Simulation summary

Crystal & Space group & Case & Method & g(EF), electronic density of states per atom at the Fermi level [states/(eV atom)] \\
\hline
Ag (silver) & Fm3̄m & suspended (100)-oriented film, 3.08 nm in thickness,, 15 atomic layers & PBEsol + non-self-consistent spin-orbit coupling on rescaled r²SCAN geometries & 0.266 \\